Task: estimate the MS2 result for WHfS3Te [P3m1] (remark: doubtful: it includes the strain energy of another functional's geometry).
Answer: formation energy -0.74 eV per atom

Q: What does PW91 give for TaMoAs<sub>3</sub> [C2/m] (remark: doubtful: it includes the strain energy of another functional's geometry)?
A: The formation energy is -0.28 eV per atom.

Task: estimate the PBEsol result for NbTaHf<sub>2</sub>C<sub>4</sub> [Imma] (Imma order with 62% unlike pairs) (remark: doubtful: it includes the strain energy of another functional's geometry).
Answer: formation energy -0.90 eV per atom

Q: What does rev-vdW-DF2 give for V<sub>2</sub>S<sub>2</sub>SeTe [P3m1]?
A: The formation energy is -0.76 eV per atom.

Experiment gives Ge3N4 (phase not stated) a formation enthalpy of -65.3 kJ/mol, or -0.0967 eV/atom (298 K).
Q: What does SevenNet-0+D3(BJ) (machine-learned potential) give for β-Ge3N4 [P63/m]?
A: The formation energy is -0.21 eV per atom.

Task: estimate the r2SCAN result for CdIn2SiO6 [P-6m2].
Answer: formation energy -1.73 eV per atom

Q: What does LDA give for CdMgSe<sub>2</sub> [P3m1]?
A: The formation energy is -0.89 eV per atom.

Q: What does PBEsol give for cubic barium bismuthate [Fm-3m]?
A: The formation energy is -1.83 eV per atom.

Q: What does PBE give for ReV<sub>11</sub>B<sub>8</sub> [P2/m]?
A: The formation energy is -0.72 eV per atom.

Task: estimate the PBE result for ZrNbN<sub>2</sub> [P-6m2].
Answer: formation energy -1.43 eV per atom

Task: estimate the r2SCAN result for In<sub>2</sub>NP [Pmn2<sub>1</sub>].
Answer: formation energy -0.11 eV per atom

Q: What does PET-OMat-S (machine-learned potential) give for MgSb<sub>2</sub> [Amm2]?
A: The formation energy is -0.01 eV per atom.

Q: What does PET-OMat-S (machine-learned potential) give for Ag<sub>2</sub>LiH<sub>6</sub> [P321]?
A: The formation energy is 0.26 eV per atom.

Experimentally, CsMnCl3 (R-3m) has a formation enthalpy of -228.8 kcal/mol (CsMnCl3-I, rhombohedral, 298 K, solution calorimetry).
Task: estimate the WC result for CsMnCl3 [R-3m] (remark: not the ground state; doubtful: it includes the strain energy of another functional's geometry).
Answer: formation energy -1.49 eV per atom

Q: What does rSCAN give for Cd<sub>2</sub>SeTe [R3m] (remark: doubtful: it includes the strain energy of another functional's geometry)?
A: The formation energy is -0.63 eV per atom.

Q: What does PET-MAD-S 1.6 (machine-learned potential) give for Al<sub>2</sub>Nb<sub>2</sub>CN<sub>3</sub> [Cmmm]?
A: The formation energy is -0.87 eV per atom.

Task: estimate the r2SCAN result for SnHf [P2<sub>1</sub>3] (remark: doubtful: it includes the strain energy of another functional's geometry).
Answer: formation energy -0.30 eV per atom

Q: What does PBE give for ScGa<sub>3</sub>O<sub>6</sub> [Cm]?
A: The formation energy is -2.26 eV per atom.

Measurements on GeBi2Te4 (R-3m) find a formation enthalpy of -149.8 kJ/mol (298 K, EMF).
Q: What does AM05 give for GeBi<sub>2</sub>Te<sub>4</sub> [I-4m2] (remark: doubtful: it includes the strain energy of another functional's geometry)?
A: The formation energy is -0.04 eV per atom.

Q: What does PBE+U give for Co<sub>2</sub>Fe<sub>3</sub>LiO<sub>8</sub> [R3m]?
A: The formation energy is -1.62 eV per atom.

Task: estimate the PET-OMAD-S (machine-learned potential) result for Mo<sub>5</sub>Ta [P2/m].
Answer: formation energy -0.05 eV per atom

Task: estimate the r²SCAN+rVV10 result for Ba<sub>2</sub>AlNbO<sub>6</sub> (barium aluminum niobate) [Fm-3m].
Answer: formation energy -3.31 eV per atom

Task: estimate the LDA result for VMnCuF<sub>6</sub> [P4<sub>2</sub>nm] (remark: doubtful: it includes the strain energy of another functional's geometry).
Answer: formation energy -2.23 eV per atom

Task: estimate the PBE result for In<sub>4</sub>NPAs<sub>2</sub> [P1] (P1 order with 50% unlike pairs) (remark: doubtful: it relaxed to a cell whose proportions differ from the given one's by over 8%).
Answer: formation energy -0.04 eV per atom

Q: What does PBE+D3(BJ) give for MoTaS<sub>2</sub>Se<sub>2</sub> [P3m1]?
A: The formation energy is -0.90 eV per atom.

Q: What does LDA give for Al<sub>3</sub>Ga<sub>3</sub>In<sub>2</sub>N<sub>8</sub> [Pm] (remark: doubtful: it includes the strain energy of another functional's geometry)?
A: The formation energy is -0.94 eV per atom.

Q: What does PBE give for PbGeO<sub>4</sub> [I4<sub>1</sub>md]?
A: The formation energy is -1.13 eV per atom.

Task: estimate the LDA result for ScMgRbN<sub>2</sub> [P-4m2].
Answer: formation energy -1.06 eV per atom

Q: What does PET-OMAD-S (machine-learned potential) give for MoTi<sub>2</sub>CN<sub>2</sub> [Imm2]?
A: The formation energy is -1.21 eV per atom.

Q: What does PBEsol give for MoReO<sub>6</sub> [P4/mmm] (remark: doubtful)?
A: The formation energy is -1.82 eV per atom.

Q: What does PBE give for Ca<sub>2</sub>CuO<sub>3</sub> (dicalcium cuprate) [Immm]?
A: The formation energy is -2.17 eV per atom.

Q: What does rev-vdW-DF2 give for SnGeSb<sub>2</sub>S<sub>5</sub> [R3m]?
A: The formation energy is -0.37 eV per atom.